When the first intermediate in the aqueous cleavage of the Si-P bond of SiF3-PH2 (a cluster model of phosphorus-doped silicon) by OH⁻ (3 further explicit waters, etchant at 1 mol/L, associative path; at this point: adduct) is calculated with B3LYP-D4/C-PCM, the internuclear distance of the scissile Si–P bond to the leaving group is 2.275 angstrom, the new Si–O bond length is 1.669 angstrom and the entering group–reaction centre–leaving group bond angle is 126 deg.